Compound & Case & Theory & Remark & Mean Bader charge before the modification (lifted surface La bonded to 4 Br of the added atoms) [e] & Mean Bader charge after the modification (lifted surface La bonded to 4 Br of the added atoms) [e] & Mean length of the intact back bonds to O before the modification (lifted surface La bonded to 4 Br of the added atoms) [Å] & Mean length of the intact back bonds to O after the modification (lifted surface La bonded to 4 Br of the added atoms) [Å] \\
\hline
initially bare hexagonal La2O3(0001), after replacing 5.8 O per nm² by 2 Br each & 1.20 nm² cell & r²SCAN+rVV10 & a rebuilt layer, which a real surface needn't reach & 2.09 & 2.05 & 2.561 & 2.294 \\